DFT results

When Ce on In's site in ZnInGaO4 in R3m (ordered model, charge +1, no free-carrier scattering, 1e20 defects/cm³) is calculated with PBEsol (partly with r2SCAN force constants) + T-matrix and Boltzmann transport (remark: the same calculation in r2SCAN missed its lab check on dopants that give free carriers; the defect's scattering is probably a little low; the real, disordered material conducts heat much less well), the lattice thermal conductivity at 300 K (perpendicular to c) is 23.7 W/(m K) and the lattice thermal conductivity at 300 K (along c) is 15.9 W/(m K). We ran r2SCAN + T-matrix and Boltzmann transport on H on P's site in zinc-blende BP in F-43m (charge +2, H relaxed off the site, no free-carrier scattering, 1e20 defects/cm³) (remark: this method missed its lab check on dopants that give free carriers) and found that its lattice thermal conductivity at 300 K (with only the defect's mass change) is 328 W/(m K) and its lattice thermal conductivity at 300 K (with only the defect's force-constant change) is 120 W/(m K). When a Mo dopant on a Si site in 4H-SiC (4H, Si(k) site, charge state +1, 1 unpaired electron, free-carrier scattering neglected, defect concentration 1×10²⁰ cm⁻³, directionally averaged) is calculated with r2SCAN + T-matrix and Boltzmann transport (remark: this method missed its lab check on dopants that give free carriers; the defect's scattering is probably a little low; leaves out scattering by the defect's spin or reorientation; rough, as its electronic state depends on the k-points), the lattice thermal conductivity at 300 K (with only the defect's force-constant change) is 253 W/(m K). When Au on Hf's site in monoclinic HfO2 in P21/c (charge -3, Au relaxed off the site, like an interstitial beside a vacancy, no free-carrier scattering, 1e20 defects/cm³, averaged over directions) is calculated with HSE06 (partly with r2SCAN force constants) + T-matrix and Boltzmann transport (remark: the same calculation in r2SCAN missed its lab check on dopants that give free carriers; the host's anharmonic force constants fit less well than usual), the lattice thermal conductivity at 300 K (with only the defect's mass change) is 13.0 W/(m K). We ran HSE06 (partly with r2SCAN force constants) + T-matrix and Boltzmann transport on substitutional Mg in cubic diamond (C) (1×10^20 uncharged defects per cm³, each with 2 unpaired electrons) (remark: the same calculation in r2SCAN missed its lab check; leaves out scattering by the defect's spin or reorientation; rough, as its spin state depends on the k-points; rough, as a distortion around the defect is nearly unstable) and found that its lattice thermal conductivity at 300 K (with only the defect's mass change) is 1380 W/(m K) and its lattice thermal conductivity at 300 K (with only the defect's force-constant change) is 323 W/(m K). We ran HSE06 (partly with r2SCAN force constants) + T-matrix and Boltzmann transport on a Cr dopant on a Ga site in β-Ga$_2$O$_3$ in C2/m (Ga octahedral site, q=+1, 2 unpaired spins, no phonon scattering by free carriers, 1E20 cm-3, average over directions) (remark: the same calculation in r2SCAN missed its lab check on dopants that give free carriers; leaves out scattering by the defect's spin or reorientation; the change in the bonds probably reaches beyond the atoms calculated) and found that its lattice thermal conductivity at 300 K (with only the defect's mass change) is 16.2 W/(m K). We ran HSE06 (partly with r2SCAN force constants) + T-matrix and Boltzmann transport on a N interstitial defect in zincblende GeSi in F$\bar{4}$3m (modeled as ordered, q = +1 defects at 1E20/cm³, no phonon scattering by electrons or holes) (remark: the same calculation in r2SCAN missed its lab check on dopants that give free carriers; rough, as its electronic state depends on the k-points; the real, disordered material conducts heat much less well) and found that its lattice thermal conductivity at 300 K (with only the defect's force-constant change, as if it had no mass) is 43.3 W/(m K).